With r²SCAN+rVV10, we obtain for a bilayer of CdI$_2$-prototype CaBr$_2$ with antiparallel layers sliding from the AbC AcB to the AbC BaC stacking (sites lettered from the bottom, anions in capitals) (remark: this method missed its lab check) a domain wall width w$_{shear}$ (FK model) of 3.06 nm.

With LDA, we obtain for untwisted (0°) bilayer GaSe under in-plane interlayer translation from AbbA BccB to AbbA CaaC (at -2% biaxial strain, sites lettered from the bottom, anions in capitals) (remark: the same calculation in r2SCAN+rVV10 missed its lab check) a domain wall width w$_{shear}$ (FK model) of 4.59 nm.

With r²SCAN+rVV10, we obtain for bilayer CaI$_2$ in antiparallel alignment as it slides from the AbC AcB to the AbC BaC configuration (sites lettered from the bottom, anions in capitals) (remark: this method missed its lab check) a domain wall width w$_{shear}$ (FK model) of 3.09 nm.

Calculations on bilayer Al$_2$Te$_3$ in the α-In$_2$Se$_3$ structure, fourfold sides facing inward, on the sliding path from AcBbA BcCaB to AcBbA CaAbC stacking (sites lettered from the bottom, anions in capitals) with r²SCAN+rVV10 (remark: this method missed its lab check) yield a domain wall width w$_{shear}$ (FK model) of 4.55 nm.